| formula | functional | N-H separation at the saddle point for the dissociating bond [Å] | transition-state imaginary-mode wavenumber with immobile slab atoms, sign dropped [1/cm] | transition-state net Bader charge of the adsorbate [e] | zero-point energy correction to the forward activation energy [eV] |
|---|---|---|---|---|---|
| the reaction Mo(NH2)Cp2* → MoCp2(NH)* + H* on Mo/N-terminated β-Mo2N(001) | rev-vdW-DF2 | 1.40 | 1305 | -1.01 | -0.21 |